DFT-r2SCAN predicts that KHfSe2 (P63/mmc) has a volume of 25.0 Å³/atom. DFT-r2SCAN gives lithium terbium tungsten oxide (LiTbW$_{2}$O$_{8}$) (#1) a volume of 12.3 Å³/atom.